DFT results

Mg₆Zn₂Te₇Se (space group Imm2) by PET-OMAD-S (machine-learned potential) (remark: doubtful: the cell and its end members may not have kept one structure) → mixing energy relative to Mg₃ZnTe₄ and Mg₃ZnSe₄ in the Cmmm structure 5.391 meV per atom